DFT results

At the r2SCAN level, an O atom (bonded to 1 Ga and 2 Zn; 1.89 Å from the defect) at an O vacancy (charge +2; the missing O was bonded to 2 Ga and 1 Zn; nearest metals Ga at 1.9 Å, Zn at 1.9 Å, Ga at 2.0 Å, Zn at 3.2 Å and Zn at 3.3 Å) in amorphous InGaZnO4 cooled from the melt at 3 K/ps (remark: such values missed their lab check; a learned potential made the glass; the sign means little, as η is near 1) shows a ¹⁷O quadrupolar coupling constant C_Q of 4.87 MHz and an electric field gradient asymmetry parameter of 0.91.
At the r²SCAN with semicore states level, an O atom (bonded to 2 In, 1 Ga and 1 Zn at 2.03 to 2.22 Å) in amorphous 2:1:1 indium-gallium-zinc oxide (defect-free, quenched sample 1) (remark: such values missed their lab check; a learned potential made the glass) shows a ¹⁷O quadrupolar coupling constant C_Q of -2.97 MHz.
At the r²SCAN with semicore states level, an O atom (bonded to 1 In and 2 Ga at 1.85 to 2.10 Å) in amorphous 2:2:1 indium-gallium-zinc oxide (defect-free, quenched sample 3) (remark: such values missed their lab check; a learned potential made the glass) shows a ¹⁷O quadrupolar coupling constant C_Q of 5.42 MHz.
According to r2SCAN, an O atom (bonded to 2 In and 1 Ga; 3.76 Å from the defect) at an O vacancy holding one H (charge -1; as H on metal; the missing O was bonded to 1 In, 1 Ga and 1 Zn; nearest metals Zn at 1.8 Å, In at 1.8 Å, In at 2.8 Å, In at 2.9 Å and Ga at 3.1 Å) in amorphous In-Ga-Zn oxide (In:Ga:Zn = 4:2:3) (remark: such values missed their lab check; a learned potential made the glass; metals trap two of the electrons, and in HSE06 such forms are almost never as stable as charge +1) has a ¹⁷O quadrupolar coupling constant C_Q of 6.13 MHz and an electric field gradient asymmetry parameter of 0.45.
At the HSE06 on r²SCAN geometries level, an O atom (bonded to 4 In; 2.95 Å from the defect) at interstitial H (charge -1; as H on metal; nearest metals In at 2.0 Å, In at 2.0 Å, In at 2.6 Å, In at 2.8 Å and In at 3.4 Å) in amorphous-phase In2O3 (remark: such values missed their lab check; a learned potential made the glass; usually not the lowest form at this charge) shows a ¹⁷O quadrupolar coupling constant C_Q of -3.59 MHz.
According to r2SCAN, an O atom (bonded to 1 In and 3 Zn at 1.97 to 2.15 Å) in amorphous In-Zn oxide (In:Zn = 1:5) (defect-free, quenched sample 1) (remark: such values missed their lab check; a learned potential made the glass) has a ¹⁷O quadrupolar coupling constant C_Q of 2.24 MHz and an electric field gradient asymmetry parameter of 0.81.
According to r2SCAN, an O atom (bonded to 2 In and 1 Ga; 3.02 Å from the defect) at an O vacancy (charge 0; the missing O was bonded to 3 In and 1 Ga; nearest metals In at 2.0 Å, In at 2.1 Å, In at 2.3 Å, Ga at 2.6 Å and In at 3.5 Å) in amorphous In-Ga-Zn oxide (In:Ga:Zn = 5:1:3) (remark: such values missed their lab check; a learned potential made the glass; it may ionize in a larger cell) has a ¹⁷O quadrupolar coupling constant C_Q of -3.50 MHz and an electric field gradient asymmetry parameter of 0.16.
According to HSE06 on r²SCAN geometries, an O atom (bonded to 1 Ga and 2 Zn at 1.81 to 1.95 Å) (the lower in coupling of 2 such) in amorphous Ga-Zn oxide (Ga:Zn = 1:2) (defect-free, quenched sample 1) (remark: such values missed their lab check; a learned potential made the glass; the sign means little, as η is near 1) has a ¹⁷O quadrupolar coupling constant C_Q of 4.28 MHz.
At the HSE06 on r²SCAN geometries level, an O atom (bonded to 4 In; 2.75 Å from the defect) at interstitial H (charge -1; as H on metal; nearest metals In at 1.8 Å, In at 2.6 Å, In at 2.7 Å, In at 3.0 Å and In at 3.1 Å) in amorphous indium zinc oxide with an atomic In:Zn ratio of 5:1 (remark: such values missed their lab check; a learned potential made the glass; usually not the lowest form at this charge) shows a ¹⁷O quadrupolar coupling constant C_Q of 3.92 MHz.
At the r²SCAN with semicore states level, an O atom (bonded to 2 In and 2 Zn at 1.92 to 2.14 Å) in amorphous 1:3:2 indium-gallium-zinc oxide (defect-free, quenched sample 7) (remark: such values missed their lab check; a learned potential made the glass) shows a ¹⁷O quadrupolar coupling constant C_Q of 2.82 MHz.
At the HSE06 on r²SCAN geometries level, an O atom (bonded to 3 In and 1 Ga; 2.74 Å from the defect) at an O vacancy holding two H (charge 0; as two H on metals; the missing O was bonded to 3 In and 1 Zn; nearest metals In at 2.1 Å, Zn at 2.3 Å, In at 2.5 Å, In at 2.6 Å and Zn at 3.4 Å) in amorphous 1:1:2 indium-gallium-zinc oxide (remark: such values missed their lab check; a learned potential made the glass; includes a lasting rearrangement of the glass) shows a ¹⁷O quadrupolar coupling constant C_Q of 2.52 MHz.
According to r²SCAN with semicore states, an O atom (bonded to 2 In and 2 Zn at 1.90 to 2.24 Å) in amorphous 5:1:6 indium-gallium-zinc oxide (defect-free, quenched sample 4) (remark: such values missed their lab check; a learned potential made the glass) has a ¹⁷O quadrupolar coupling constant C_Q of 3.93 MHz.